Simulation summary

Br as an interstitial at the interface of GaP on Si(001), 1.69×10¹⁴ per cm² by r2SCAN → segregation energy (from the interior of Si) -0.28 eV